Computed values

NpNaGeO5 (C2/c) by r2SCAN meta-GGA -> net moment 0.0 μB per atom
Pd8Mn2Sc (C2/m) by r2SCAN meta-GGA -> net moment 0.0 μB per atom
Rh2CrS4 (P4122) by r2SCAN meta-GGA -> net moment 0.0 μB per atom
MnNiRbS3 (P21/m) by r2SCAN meta-GGA -> net moment 0.0 μB per atom